DFT results

Q: What does DD-r2SCAN give for substitutional nitrogen on the oxygen site paired with an oxygen vacancy in monoclinic HfO$_{2}$ [P2$_{1}$/c] (on the O site with 4 Hf neighbours at a mean 2.20 Å and the O site with 3 Hf neighbours at a mean 2.08 Å, net spin 0 μB at charge +1 and 1 μB at charge 0) (remark: the host also self-traps holes; such barriers missed their lab check, and real ones can be far lower)?
A: The E$_{b}$,p (classical, CC diagram, q = 0 before capture) is 2.49 eV and the Marcus hole-capture barrier, q = 0 is 2.19 eV.

Q: What does LAK on r2SCAN geometries give for an O atom (bonded to 4 In; 2.85 Å from the defect) at an O vacancy (charge 0; the missing O was bonded to 2 In and 1 Ga; nearest metals In at 1.6 Å, Ga at 1.7 Å, In at 2.6 Å, In at 3.3 Å and In at 3.6 Å) in indium gallium oxide (amorphous, 2 In per 1 Ga) (remark: such values missed their lab check; a learned potential made the glass)?
A: The C_Q(¹⁷O) is 2.57 MHz.

Q: What does DFT (LDA) give for SrTiO$_{3}$ perovskite (2 Na_Sr + 1 O vacancy per 8 f.u.) (lowest arrangement found, stress-free, space group Pm, pseudocubic axes a ≤ b ≤ c, single domain at 0 K and fixed strain) (remark: the same calculation in r2SCAN+rVV10 missed its lab check; a very soft mode makes the permittivity uncertain along one axis; the cell is polar, so this may be a frozen ferroelectric's response; its symmetry isn't settled; omits the quantum motion that keeps real SrTiO3 non-polar)?
A: The static relative permittivity ε$_{r}$ (lowest principal value) is 151, the intermediate principal static dielectric constant is 285 and the lower bound on the highest principal static permittivity is 1800.

Task: estimate the DD-PBE0 on HSE06 geometries result for vanadium (V, which isn't a vacancy) on Si's site next to a vacancy of C in 4H-SiC [P63mc] (4H polytype, charge +2, spin 1/2, on the hexagonal site of C and the quasi-cubic site of Si, about Cs symmetry, nucleus: Si with 3 C at 1.84 to 1.86 Å, 2.94 Å from the atom with the most spin).
Answer: spin-up minus spin-down electron count in the atom's Voronoi cell -0.001 electrons

Q: What does r2SCAN+rVV10 give for the band of the rock of CH3 bonded to Si (mixed with the antisymmetric Si-C stretch of CH3 bonded to Si; motion of the slab's own bonds; the 3rd highest in wavenumber of 3 such; 2 modes per cell) at the reacting site before the step O-SiMe3* + SiH(NMe2)3 → O-SiH(NMe2)2* + SiMe3(NMe2) (earlier: SiMe3(NMe2) binds at O-H and loses NMe2 as HNMe2) on (101) surface of α-cristobalite SiO$_{2}$ with 4.9 Q³ silanols/nm² (1.6 nm² cell) (remark: such values missed their lab check in r2SCAN+rVV10; less sure, as it couples to atoms that were held)?
A: The harmonic frequency ω of the band's lowest-frequency mode is 665 1/cm and the upper end of the band's harmonic frequency range is 694 1/cm.

Task: estimate the rev-vdW-DF2//r2SCAN+rVV10 result for the reaction Hf(py)2* + 4 F* → Hf vacancy + HfF4(py)2(g) (py = pyridine) at a top Hf atom (originally bonded to 6 F; already out on the surface, 6.3 Å from its lattice site) on F-terminated m-HfO$_{2}$($\bar{1}$11) (18.3 F nm⁻²) (in a rebuilt form of the surface, 1.31 nm² cell) (remark: not checked against measurements; crowded by its periodic images; the surface has many rebuilt forms, and lower ones may exist; the surface is metastable, as it has a lower form).
Answer: desorption energy of the volatile etch product 3.14 eV

Q: What does HSE06 ΔSCF give for an N atom (bonded to 1 H at 1.02 Å and 3 Ga at 1.93 to 1.95 Å; bonded to the added H; 0.9 Å into the GaN from the interface at the N face (000-1) of GaN) at interstitial H (charge +1; 0.2 Å into the amorphous Si3N4 from the interface at the N face (000-1) of GaN) in a stack of GaN/Si$_{3}$N$_{4}$ heterostructure formed on the polar surfaces of GaN (remark: atoms' shifts narrowly missed their lab check; one small model of the interface)?
A: The N 1s binding energy shift referenced to the average in the interior of defect-free GaN is 1.48 eV.

Q: What does harmonic transition-state theory on rev-vdW-DF2 give for the splitting of surface-bound SiH$_{3}$Cl into adsorbed SiH$_{3}$ and one chlorine adatom on the silicon-terminated (111) face of CoSi$_{2}$ precovered with 5.4 cobalt atoms per square nanometer (1.12 nm² cell) (remark: this method missed its lab check on clean surfaces' barriers; an adsorbed state may be short-lived; it may split as it lands; the barrier may be too low, as DFT didn't follow the whole path)?
A: The base-10 logarithm of the forward reaction rate constant in s⁻¹ at 200 °C is 6.2, the base-10 logarithm of the forward reaction rate constant in s⁻¹ at 300 °C is 7.3 and the base-10 logarithm of the forward reaction rate constant in s⁻¹ at 400 °C is 8.1.

Task: estimate the DFT-r2SCAN result for Mg on Si's site next to Si on N's site in β-Si3N4 [P63/m] (on the N site with 3 Si neighbours at a mean 1.73 Å, net spin 1 μB at charge 0 and 0 μB at charge -1, in a metastable form at charge -1).
Answer: configuration-coordinate difference ΔQ between the q = 0 and q = -1 equilibrium geometries 1.77 amu^½ Å and largest atomic displacement between the 0 and -1 charge states 0.27 Å

Q: What does TASK give for an In vacancy near the interface of Al2O3 on In-terminated InP(001) (0.2 Å into the InP from interface 1, the upper cation-terminated (001) face of InP against Al2O3, at a site bonded to 3 O + 2 P) (remark: one site in one model; a metastable level in HSE06; includes a wider rearrangement of the stack; not converged with the cell's size; the same calculation in HSE06 missed its lab check)?
A: The ε(0/-1) − E$_{VBM}$, InP is 0.66 eV.

Task: estimate the harmonic transition-state theory on optB88-vdW//rev-vdW-DF2 result for the reaction Si3H8* → SiH3SiHSiH3* + H* on Si-terminated MnP-type RhSi(011) (axes b < a < c) precovered with 4.4 PF3 per nm² (1.58 nm² cell) (remark: the same calculation in rev-vdW-DF2 missed its lab check on clean surfaces' barriers; an adsorbed state may be short-lived).
Answer: log10 of the reverse rate constant in s⁻¹ at 300 °C, per site at unit coverages 9.1

Q: What does PBEsol on HSE06 geometries give for substitutional gallium on the aluminum site paired with an aluminum vacancy in sapphire (Al$_{2}$O$_{3}$) (charge 0, spin 3/2, about C1 symmetry, nucleus: O with 2 Al at 1.87 to 1.93 Å and 1 Ga at 2.03 Å, with the most spin) (remark: a state with opposed spins is lower; the ground state is unsure)?
A: The isotropic part of the ¹⁷O hyperfine tensor is -8.68 MHz, the ¹⁷O anisotropic HFCC A$_{aniso}$ (A∥ = A$_{iso}$ + 2A_aniso) is -29.7 MHz, the eQV_zz/h at the ¹⁷O nucleus is -8.64 MHz and the spin-up minus spin-down electron count in the atom's Voronoi cell is 0.593 electrons.